Ti3Nb3GeSi2 (P-62m) was studied in r2SCAN+D3(BJ), where its V/N equals 16 A^3/atom.

Within MS-PBEl, substitutional lead on the indium site in InAsO₄ (Cmcm) (1/8 substitution) is found to have a M_tot per cell of 0.926 Bohr magnetons and a maximum local spin moment of 0.261 Bohr magnetons.

Within MN15-L, V2PdAuS4 (P-3m1) is found to have a near-Fermi-level density of states (DOS, window half-width ≈ 0.4 eV) of 0.335 states/eV per atom.

A slab model of the (100) surface of CaMgSb₂ (~9 Å thick ({100} of the parent tetragonal lattice), outermost Mg replaced by Zn) was studied in DFT-PBEsol, where its ionization potential (IP) equals 4.2 eV.

A neutral Zn-on-Sn antisite in RuZnSn4 (I4/mcm) (24-atom cell) was studied in hybrid DFT (HSE06) (remark: doubtful), where its near-Fermi-level density of states (DOS, window half-width ≈ 0.4 eV) equals 0.177 states/eV per atom.

Substitutional aluminum on the zinc site (site 1 of 2) in HgZn₂S₃ (R3m) (1/8 substitution) was studied in hybrid DFT (HSE06), where its theoretical largest energy gap near the Fermi level equals 1.419 eV and its theoretical gap between the highest occupied and lowest unoccupied levels equals 0.000 eV.

Within mBEEF, Rh substituting for Ir in IrAlF6 (R-3) (1 in 4) (remark: doubtful: it includes the strain energy of another functional's geometry) is found to have a ΔE_sub of -2.0 eV.

Pb2Bi2S5 (P-3m1) was studied in v2-sregTM, where its effective mass of electrons equals 0.25 m_e.